| Crystal | Space group | Case | Functional | Result |
|---|---|---|---|---|
| rhombohedral In5Ga2PSb6 | R3m, no. 160 | under biaxial strain of +1% in the (0001) plane | MACE-MPA-0+D3(BJ) (machine-learned potential) | strain energy 1.804 meV atom⁻¹; mean in-plane normal stress in the tension-positive convention 0.906 GPa |
| monoclinic ordered CdSe0.75Te0.25 | Cm, no. 8 | under biaxial strain of +2.4% in the (100) plane | Stillinger-Weber (force field) | strain energy 10.43 meV atom⁻¹; mean in-plane normal stress in the tension-positive convention 2.317 GPa |
| 2H-copper aluminum oxide | P6_3/mmc, no. 194 | +0.8% uniaxial strain parallel to [11-20] | DFT-r2SCAN | strain energy 0.511 meV atom⁻¹; uniaxial normal stress (compression negative) 2.311 GPa |
| Ba2La2Cu2Se3S3 | Pm | +4.5% biaxial strain in the (001) plane | DFT-PBEsol | strain energy 31.36 meV atom⁻¹; mean in-plane normal stress in the tension-positive convention 3.798 GPa |
| monoclinic tantalum pentoxide (Ta2O5) | C2/m, no. 12 | +2.4% uniaxial strain parallel to [100] | SevenNet-l3i5 (machine-learned potential) | strain energy 1.164 meV atom⁻¹; uniaxial normal stress (compression negative) 0.887 GPa |
| Li2RhGa | F-43m | -1.2% biaxial strain in the (001) plane | MACE-MPA-0 (machine-learned potential) | strain energy 1.064 meV atom⁻¹; mean in-plane normal stress in the tension-positive convention -1.024 GPa |
| tetragonal ditantalum boride (Ta2B) | I4/mcm, no. 140 | under biaxial strain of +3% in the (001) plane | PET-OMAD-S (machine-learned potential) | strain energy 30.76 meV atom⁻¹; mean in-plane normal stress in the tension-positive convention 12.19 GPa |
| monoclinic FePt5 | C2/m, no. 12 | biaxially strained by +2% in the (100) plane, cell otherwise fixed | MEAM (force field) | strain energy 19.44 meV atom⁻¹; mean in-plane normal stress in the tension-positive convention 10.11 GPa |
| cubic TaCo2 | Fd-3m, no. 227 | -3% uniaxial strain parallel to [111] | SevenNet-l3i5 (machine-learned potential) | strain energy 9.988 meV atom⁻¹; uniaxial normal stress (compression negative) -8.484 GPa |
| tetragonal Ti2Co3Ni2Al3 | P4mm, no. 99 | uniaxial ε_[100] = +4.5%, ε⊥ = 0 | CHGNet 0.3.0 (machine-learned potential) | strain energy 12.91 meV atom⁻¹; uniaxial normal stress (compression negative) 7.181 GPa |
| SrMg5P4 | P-3m1 | +2.25% shear strain between [11-20] and [0001] | DFT-PBEsol | strain energy 1.269 meV atom⁻¹; tangential stress 0.860 GPa |
| rhombohedral ordered Cd0.875Hg0.125S0.875Se0.125 | R3m, no. 160 | +1% uniaxial strain parallel to [0001] | DFT-PBEsol | strain energy 0.449 meV atom⁻¹; uniaxial normal stress (compression negative) 0.677 GPa |